Calculated properties

Ge3Sb4O12 (I-43d, no. 220), electrons in the conduction band by HSE06 + spin-orbit coupling -> (S²σ/τ)_max at T = 300 K 21 ×10¹⁰ W/(m K² s), (S²σ/τ)_max at T = 600 K 30 ×10¹⁰ W/(m K² s), (S²σ/τ)_max at T = 900 K 33 ×10¹⁰ W/(m K² s)
LiBaPO4 (P31c), holes by HSE06 + spin-orbit coupling -> (S²σ/τ)_max at T = 300 K 13 ×10¹⁰ W/(m K² s), (S²σ/τ)_max at T = 600 K 22 ×10¹⁰ W/(m K² s), (S²σ/τ)_max at T = 900 K 23 ×10¹⁰ W/(m K² s)
CaMgIn4S8 (R3m, no. 160), hole carriers by HSE06 + spin-orbit coupling -> (S²σ/τ)_max at T = 300 K 17 ×10¹⁰ W/(m K² s), (S²σ/τ)_max at T = 600 K 30 ×10¹⁰ W/(m K² s), (S²σ/τ)_max at T = 900 K 37 ×10¹⁰ W/(m K² s)
LaAgF4 (P4/mmm), holes by r²SCAN + spin-orbit coupling (remark: The holes are so heavy that they may hop rather than move in bands, which the calculation assumes) -> (S²σ/τ)_max at T = 300 K 9.1 ×10¹⁰ W/(m K² s), (S²σ/τ)_max at T = 600 K 8.8 ×10¹⁰ W/(m K² s), (S²σ/τ)_max at T = 900 K 7.7 ×10¹⁰ W/(m K² s)